{"compound": "GaBP2", "space_group": "P3m1", "system": "neutral P-on-Ga antisite (site 1 of 2), 32-atom cell", "method": "DFT-r2SCAN", "mean outward shift of the defect site's first shell of neighbours [Å]": 0.055, "largest shift of a host atom [Å]": 0.166}
{"compound": "triclinic In5GaAs2Sb4", "space_group": "P1", "system": "point defect As_Sb (q = 0) (site 4 of 4), supercell size: 36 atoms", "method": "DFT-r2SCAN", "mean outward shift of the defect site's first shell of neighbours [Å]": -0.135, "largest shift of a host atom [Å]": 0.137}
{"compound": "monoclinic ordered InP0.5Sb0.5", "space_group": "Pm", "system": "point defect V_P (q = 0) (site 1 of 3), supercell size: 24 atoms", "method": "DFT-r2SCAN", "mean outward shift of the defect site's first shell of neighbours [Å]": -0.140, "largest shift of a host atom [Å]": 0.888}
{"compound": "monoclinic MgCdZnSe3", "space_group": "Cm", "system": "point defect V_Mg (q = 0), supercell size: 36 atoms", "method": "DFT-r2SCAN", "mean outward shift of the defect site's first shell of neighbours [Å]": -0.070, "largest shift of a host atom [Å]": 0.170}
{"compound": "monoclinic Ga2Al5PAs6", "space_group": "Cm", "system": "point defect V_Al (q = 0) (site 4 of 5), supercell size: 28 atoms", "method": "DFT-PBEsol", "mean outward shift of the defect site's first shell of neighbours [Å]": -0.237, "largest shift of a host atom [Å]": 0.447}
{"compound": "Zr6GaBi2", "space_group": "P-62m", "system": "neutral Zr-on-Bi antisite, 27-atom cell", "method": "DFT-r2SCAN", "mean outward shift of the defect site's first shell of neighbours [Å]": -0.018, "largest shift of a host atom [Å]": 0.091}
{"compound": "monoclinic LaPd6Cu6", "space_group": "C2/m", "system": "point defect V_Pd (q = 0) (site 2 of 3), supercell size: 26 atoms", "method": "DFT-r2SCAN", "mean outward shift of the defect site's first shell of neighbours [Å]": -0.032, "largest shift of a host atom [Å]": 0.104}
{"compound": "tetragonal ordered TiCoCuGa0.5Al0.5", "space_group": "P-4m2", "system": "point defect Ga_Cu (q = 0), supercell size: 32 atoms", "method": "DFT-r2SCAN", "mean outward shift of the defect site's first shell of neighbours [Å]": 0.050, "largest shift of a host atom [Å]": 0.067}
{"compound": "hexagonal Ca5P3H", "space_group": "P63/mcm", "system": "point defect V_P (q = 0), supercell size: 36 atoms", "method": "DFT-r2SCAN", "mean outward shift of the defect site's first shell of neighbours [Å]": 0.039, "largest shift of a host atom [Å]": 0.138}
{"compound": "orthorhombic Sc5Ga2Te", "space_group": "Fmmm", "system": "point defect V_Sc (q = 0) (12-fold site), supercell size: 32 atoms", "method": "DFT-r2SCAN", "mean outward shift of the defect site's first shell of neighbours [Å]": -0.033, "largest shift of a host atom [Å]": 0.260}
{"compound": "tetragonal Cr2Ni9Sn", "space_group": "P4/mmm", "system": "point defect V_Ni (q = 0) (site 4 of 4), supercell size: 48 atoms", "method": "DFT-r2SCAN", "mean outward shift of the defect site's first shell of neighbours [Å]": -0.017, "largest shift of a host atom [Å]": 0.124}
{"compound": "MgHf4In5", "space_group": "P4/mmm", "system": "neutral Hf vacancy (site 2 of 2), 40-atom cell", "method": "DFT-r2SCAN", "mean outward shift of the defect site's first shell of neighbours [Å]": -0.048, "largest shift of a host atom [Å]": 0.100}
{"compound": "tetragonal SnSTe", "space_group": "I41md", "system": "point defect Te_Sn (q = 0), supercell size: 24 atoms", "method": "DFT-r2SCAN", "mean outward shift of the defect site's first shell of neighbours [Å]": 0.118, "largest shift of a host atom [Å]": 0.354}
{"compound": "tetragonal Fe3Co4", "space_group": "I4/mmm", "system": "point defect Co_Fe (q = 0) (site 1 of 2), supercell size: 35 atoms", "method": "DFT-r2SCAN", "mean outward shift of the defect site's first shell of neighbours [Å]": -0.006, "largest shift of a host atom [Å]": 0.014}
{"compound": "CrRu5", "space_group": "Cm", "system": "neutral Ru vacancy (site 2 of 5), 36-atom cell", "method": "DFT-r2SCAN", "mean outward shift of the defect site's first shell of neighbours [Å]": 0.011, "largest shift of a host atom [Å]": 0.121}
{"compound": "rhombohedral RbYIn2I6", "space_group": "R3", "system": "point defect V_I (q = 0) (2-fold site), supercell size: 30 atoms", "method": "DFT-r2SCAN", "mean outward shift of the defect site's first shell of neighbours [Å]": 0.654, "largest shift of a host atom [Å]": 2.490}